Calculated properties

With Stillinger-Weber (force field), we obtain for Hg4SSe3 [P3m1, #156] an elastic modulus C44 of 18.03 GPa, a ν_H of 0.339, an isotropic aggregate V_P of 3.178 km s⁻¹, a transverse wave speed c_T in a polycrystalline solid of 1.568 km s⁻¹ and a θ_D from elastic constants of 174.0 K.
Calculations on Ga8SbP7 [F-43m, #216] with r²SCAN yield a crystallographic density D_x of 4.379 g/cm^3, a mean nearest-neighbour (NN) spacing of 2.378 Å, a cell parameter a of 11.08 Å, an average distance d_avg from P to the 4 nearest atoms of 2.381 Å and an average distance d_avg from Sb to the 4 nearest atoms of 2.528 Å.
With BEEF-vdW, we obtain for CaGe3S4 [Pm, #6] an atomic volume of 22.9 Å3/atom.
With LDA, we obtain for NbRhCo2 [P4/mmm, #123] a θ_D from elastic constants of 550.0 K.